Calculated properties

Q: What does r²SCAN give for CsBaMnCrN4 [Pbcm]?
A: The bulk elastic modulus is 53 GPa.

Q: What does r2SCAN+U give for UTaO<sub>5</sub> [#57]?
A: The bulk elastic modulus is 186 GPa.

Q: What does r²SCAN give for Co<sub>3</sub>Ga<sub>2</sub>B<sub>3</sub> [#63]?
A: The bulk elastic modulus is 176 GPa.

Task: estimate the r²SCAN result for Y<sub>7</sub>MoSi<sub>8</sub>O<sub>28</sub> [#1].
Answer: bulk elastic modulus 117 GPa

Task: estimate the r²SCAN result for Ba4CuNiTi2O12 [C2/m].
Answer: bulk elastic modulus 113 GPa

Task: estimate the r2SCAN+rVV10 result for Ga<sub>3</sub>Al<sub>5</sub>Sb<sub>8</sub> [#81].
Answer: bulk elastic modulus 57 GPa

Q: What does r²SCAN give for Mg<sub>6</sub>Zn<sub>5</sub>Ga<sub>2</sub>Sb<sub>2</sub>O<sub>18</sub>F<sub>2</sub> [#82]?
A: The bulk elastic modulus is 152 GPa.

Task: estimate the r2SCAN+rVV10 result for Ca3Mg5F16 [P2/c].
Answer: bulk elastic modulus 85 GPa

Q: What does r²SCAN give for Ca<sub>3</sub>Au<sub>2</sub>Ga<sub>9</sub> [#71]?
A: The bulk elastic modulus is 68 GPa.

Q: What does r²SCAN give for Li<sub>10</sub>Mg<sub>9</sub>Ta<sub>4</sub>O<sub>24</sub> [#1]?
A: The bulk elastic modulus is 128 GPa.

Task: estimate the r2SCAN+rVV10 result for HfTiGe2SbTe [P4/nmm].
Answer: bulk elastic modulus 103 GPa

Q: What does r²SCAN give for Hf<sub>16</sub>AgC<sub>12</sub>S<sub>8</sub> [#166]?
A: The bulk elastic modulus is 91 GPa.

Task: estimate the r2SCAN+rVV10 result for Mg<sub>3</sub>Al<sub>4</sub>As<sub>6</sub>S<sub>8</sub>Br<sub>2</sub> [#164].
Answer: bulk elastic modulus 33 GPa

Task: estimate the r²SCAN result for Sr<sub>3</sub>V<sub>2</sub>O<sub>8</sub> [#148].
Answer: bulk elastic modulus 89 GPa

Task: estimate the r2SCAN+rVV10 result for In<sub>3</sub>AsSe<sub>3</sub> [#31].
Answer: bulk elastic modulus 32 GPa

Task: estimate the r²SCAN result for LaPt<sub>3</sub>P [#129].
Answer: bulk elastic modulus 163 GPa